DFT results

* Ga2 Ge3 In1 La3 Y3 (space group C2, monoclinic), under biaxial strain of +3% in the (001) plane: HISS volume 27.4 Å³/atom